Calculated properties

Ag4BiF10 (I4/m)
functional: DFT (r2SCAN)
net magnetic moment μ: 0.2 μB per atom

CsScGeS4 (P21/m)
functional: r²SCAN+rVV10 shifted to the HSE06 gap
calculated energy difference ΔE (absorption onset minus band gap): 0.39 eV
E_onset (direct absorption, α = 10/μm): 3.82 eV
linear absorption coefficient (direct transitions, 589 nm): 0.00 per μm
ideal solar conversion efficiency of a 0.5 micron thick PV cell without phonon-assisted absorption: 3.0 %

Li3Zn(CO3)(PO4) (P21)
functional: r²SCAN + spin-orbit coupling
energy separation of the spin-split valence bands: 1 meV
CB spin splitting: 0.00 meV

Zr2FeGe2 (P4/mbm)
functional: DFT (r2SCAN)
imaginary dielectric function ε_2 (interband only) at 3 eV: 13
imaginary dielectric function ε_2 (interband only) at 5 eV: 12

TlAgSbBr6 (P-31c), 121Sb Mössbauer spectrum
functional: r²SCAN+rVV10
Sb Mössbauer isomer shift with respect to InSb: -8.29 mm/s
Sb quadrupole coupling constant: -0.51 mm/s
EFG V_zz (Sb): 1.17 ×10²¹ V/m²
asymmetry parameter η of the Sb EFG tensor: 0.00

LaPd2Al10 (Fmmm)
functional: DFT (r2SCAN)
mean atomic volume: 17 Å^3/atom

YCuMgSe3 (P21/m)
functional: DFT (r2SCAN)
electron effective mass m*: 0.45 m_e

KNa2AsO4 (I-42m)
functional: hybrid DFT (HSE06)
calculated direct gap E_g^dir: 5.79 eV
calculated E_gap with SO coupling: 5.53 eV

CaY3Zn4 (P4/mmm)
functional: DFT (r2SCAN)
EFG V_zz (Ca): 0.10 ×10²¹ V/m²
asymmetry parameter η of the Ca EFG tensor: 0.00
magnitude of e²qQ/h at the Ca site: 0.101 MHz
highest Ca NQR frequency: 0.022 MHz
EFG V_zz (Zn): -0.82 ×10²¹ V/m²
asymmetry parameter η of the Zn EFG tensor: 0.97

Sr7H12Br2 (P-6)
functional: r²SCAN shifted to the HSE06 gap
refractive index at 589 nm (E ⊥ c): 1.96
index of refraction along c at a wavelength of 589 nm: 1.94

Cs3SmSb2O6 (P-3m1)
functional: hybrid DFT (HSE06)
remark: 4f levels left out
calculated electronic band gap: 3.9 eV

La8IrIn3 (P63mc)
functional: DFT (r2SCAN)
density of states at the Fermi energy including spin-orbit interaction: 0.38 per eV per atom

BaN2F (Pmmn)
functional: DFT (r2SCAN)
imaginary dielectric function ε_2 (interband only) at 3 eV: 0.02
imaginary dielectric function ε_2 (interband only) at 5 eV: 0.80

C9H8CuN4O3 (P-1)
functional: hybrid DFT (HSE06)
calculated direct gap E_g^dir: 3.40 eV

LaMn2Si (R3m)
functional: DFT (r2SCAN)
lanthanum 5d occupation number per atom: 2.3
centre of gravity of the occupied La 5d states with respect to the Fermi energy: -2.04 eV
lanthanum 4f occupation number per atom: 0.1
centre of gravity of the occupied La 4f states with respect to the Fermi energy: -1.74 eV
manganese 3d occupation number per atom: 5.6
centre of gravity of the occupied Mn 3d states with respect to the Fermi energy: -3.61 eV

C19H15N3O3 (P-1)
functional: r²SCAN+rVV10
enthalpy of formation: -0.1 eV atom⁻¹

SrAu6Al (P4/mmm)
functional: DFT (r2SCAN)
ρλ along the worst axis: 15.7 ×10⁻¹⁶ Ω m²

HoSnGe (Cmcm)
functional: DFT (r2SCAN)
Ho 5d PDOS at E_F (states/eV/Ho atom): 0.50
Sn 5s PDOS at E_F (states/eV/Sn atom): 0.035
Sn 5p PDOS at E_F (states/eV/Sn atom): 0.37
Ge 4s PDOS at E_F (states/eV/Ge atom): 0.024
Ge 4p PDOS at E_F (states/eV/Ge atom): 0.22

Na2CoTeO6 (Cc)
functional: r²SCAN+U
electron effective mass along [010]: 7.2 m_e
electron mass parallel to the a-axis: 17 m_e

SrIrSbO6 (P-31c)
functional: DFT (r2SCAN)
energy separation to the next valence band of the same spin: 0.45 eV

KNa2GdBr6 (R3)
functional: r²SCAN+rVV10
enthalpy of formation: -2.0 eV atom⁻¹

YHf3Ru4 (R-3m)
functional: DFT (r2SCAN)
K_0: 182 GPa

Sc4AsSe2 (Cmcm)
functional: DFT (r2SCAN)
imaginary dielectric function ε_2 (interband only) at 0.5 eV: 65
imaginary dielectric function ε_2 (interband only) at 0.75 eV: 36
imaginary dielectric function ε_2 (interband only) at 1 eV: 25
imaginary dielectric function ε_2 (interband only) at 1.25 eV: 18
imaginary dielectric function ε_2 (interband only) at 1.5 eV: 14
imaginary dielectric function ε_2 (interband only) at 2 eV: 11

NaGe2N3 (Cmc21)
functional: r²SCAN shifted to the HSE06 gap
E_onset (direct absorption, α = 1/μm): 4.20 eV
calculated energy difference ΔE (absorption onset minus band gap): 0.19 eV
E_onset (direct absorption, α = 10/μm): 5.02 eV
linear absorption coefficient (direct transitions, 589 nm): 0.00 per μm
ideal solar conversion efficiency of a 0.5 micron thick PV cell without phonon-assisted absorption: 0.0 %